Calculated properties

GeSiC2 in Pmc21 by an optimally tuned hybrid (PBE-based, with a spin-orbit correction) => calculated excess of the least direct gap over the band gap, by the optimally tuned hybrid 0.46 eV